Task: estimate the anisotropic Eliashberg theory in PBEsol result for NaCu2P2 in I4/mmm.
Answer: critical temperature within the anisotropic Migdal–Eliashberg formalism 0.0 K

Task: estimate the r2SCAN, for the best-conducting or the mean polarisation result for NbZn2Al in P4/mmm (remark: above a zero of ε1 at 1.16 eV that is too damped to count).
Answer: lowest plasmon energy (best-conducting or mean polarization) 16.62 eV

Q: What does phonons alone in PBEsol, at 300 K give for Li2CuSn2 in I41/amd?
A: The electron λ_mfp(300 K) is 15.4 nm.

Q: What does r2SCAN+rVV10 give for BaSrBiSb2 in Imm2?
A: The ρ is 6.44 g/cc, the E_hull (compound itself excluded from the hull) is 15 meV atom⁻¹, the E_coh is 3.43 eV/atom and the DOS at the Fermi level is 0.41 per eV per atom.

Task: estimate the HSE06 result for Bi2GaSe4Cl in C2/m.
Answer: computed direct band gap 1.82 eV

Task: estimate the r2SCAN result for PtGeSb in P21/c.
Answer: magnetic moment per atom 0.00 μ_B/atom

Task: estimate the r2SCAN result for Sr2Pd2Ag in Immm.
Answer: enthalpy of formation -0.55 eV/atom

Task: estimate the r2SCAN result for MgAg7 in P-6m2.
Answer: magnetic moment per atom 0.00 μ_B/atom